{"compound": "orthorhombic ordered Hf₀.₅Ti₀.₅O₂", "space_group": "Pmn2₁, orthorhombic", "system": "under uniaxial strain of +1.5% in the [010] direction", "method": "GGA-PBEsol", "electron effective mass m* [m0]": 0.99}